formula & case & theory & remark & result \\
\hline
BiSbTe3 & substitutional silicon on the bismuth site in a sheet, Si doping level: 12.5% & DFT (PBE) & - & height between the outermost atoms 7.555 Å; mean distance from the doped site to its 6 nearest neighbours 2.907 Å; change in area per atom -1.175 % \\
niobium(IV) selenide (NbSe2) & neutral niobium antisite on the selenium site in a sheet, supercell size: 36 atoms & DFT (PBEsol) & - & height between the outermost atoms 3.825 Å; mean outward shift of the defect site's first shell of neighbours 0.005 Å; largest shift of a host atom 0.262 Å \\
PtSe2 & neutral Se vacancy in a sheet, 36-atom cell & DFT (PBEsol) & - & height between the outermost atoms 2.627 Å; mean outward shift of the defect site's first shell of neighbours -0.023 Å; largest shift of a host atom 0.077 Å \\
Zn & (10-10) film, about 12 Å thick & DFT (PBE) & doubtful & height between the outermost atoms 9.723 Å \\
WSeTe & substitutional niobium on the tungsten site in a sheet, Nb doping level: 8.33% & DFT (PBE) & - & height between the outermost atoms 3.533 Å; mean distance from the doped site to its 6 nearest neighbours 2.687 Å; change in area per atom 0.560 % \\
TaS2 & neutral Ta vacancy in a sheet, 36-atom cell & DFT (PBEsol) & - & height between the outermost atoms 3.289 Å; mean outward shift of the defect site's first shell of neighbours 0.138 Å; largest shift of a host atom 0.138 Å \\
Ga2SeS & neutral Se-on-S antisite in a sheet, 48-atom cell & DFT (PBE) & - & height between the outermost atoms 3.429 Å; mean outward shift of the defect site's first shell of neighbours -0.004 Å; largest shift of a host atom 0.068 Å \\
MnSb2F12 & substitutional tin on the antimony site in a sheet, Sn doping level: 16.7% & DFT (r2SCAN) & - & height between the outermost atoms 7.341 Å; mean distance from the doped site to its 6 nearest neighbours 1.992 Å; change in area per atom 0.152 % \\
GeBiSbSe4 & neutral Se-on-Sb antisite in a sheet, 28-atom cell & rev-vdW-DF2 & - & height between the outermost atoms 10.61 Å; mean outward shift of the defect site's first shell of neighbours 0.087 Å; largest shift of a host atom 0.263 Å \\
Sn4SSe7 & neutral sulfur antisite on the selenium site (site 4 of 7) in a sheet, supercell size: 36 atoms & DFT (PBE) & - & height between the outermost atoms 3.289 Å; mean outward shift of the defect site's first shell of neighbours -0.008 Å; largest shift of a host atom 0.033 Å \\
antimony monophosphide (SbP) & neutral antimony vacancy in a sheet, in-plane strain ε_xx = ε_yy = +4.5%, 32 atoms per cell & DFT (PBE) & - & height between the outermost atoms 2.909 Å; mean outward shift of the defect site's first shell of neighbours 0.085 Å; largest shift of a host atom 0.670 Å \\
HfTiS4 & neutral Ti vacancy in a sheet, 36-atom cell & DFT (PBE) & - & height between the outermost atoms 3.439 Å; mean outward shift of the defect site's first shell of neighbours 0.085 Å; largest shift of a host atom 0.333 Å \\